Calculated properties

compound	space group	system	method	largest shift of a host atom [Å]
vanadium disulfide	#194	neutral interstitial F atom, 24-atom host supercell	PBE+D3(BJ)	0.537
Ag4SSe	Amm2	neutral Cu interstitial, 24-atom cell	PBE	1.135
ordered Ge₁.₅Si₁.₅N₄	#5	neutral interstitial Cu atom, 28-atom host supercell	PBEsol	0.597
Mg₂Y Laves phase	-	neutral Y-on-Mg antisite (site 1 of 2), 36-atom host supercell	r2SCAN	0.090
PbSi₅C₆	#156	neutral interstitial Cu atom, 36-atom host supercell	PBEsol	0.239
B2AsSb	R3m	neutral B interstitial, 28-atom cell	PBE	0.832
Cd₂SiMoO₇	#8	neutral vacant O site (site 5 of 5), 33-atom host supercell	PBEsol	0.374
Sc3AlN4	I4/mmm	neutral H interstitial, 32-atom cell	PBE	0.337
ordered In₀.₅Ga₀.₅P₀.₅Sb₀.₅	#160	neutral interstitial H atom, 28-atom host supercell	PBE	0.834
ordered CdIn₁.₅Ga₀.₅O₄	#166	neutral In self-interstitial, 28-atom host supercell	PBEsol	1.888
lanthanum tantalate	#15	neutral vacant O site (4-fold site), 24-atom host supercell	PBEsol	0.120
ordered GaAl₀.₅In₀.₅O₃	#146	neutral interstitial H atom, 40-atom host supercell	PBEsol	0.275